r²SCAN+rVV10 run on F-terminated β-Ga₂O₃(010) (11.6 F/nm²), ligand transfer F* + TiCl4 → Cl* + TiFCl3, which hands Cl to a top Ga atom (originally bonded to 3 F and 2 O; already with 1 Cl in place of as many F), 1.37 nm² surface cell (remark: not checked against measurements; the surface is metastable, as it has a lower form) finished: ΔE of the deepest bound state found vs. the separated reactants = -2.03 eV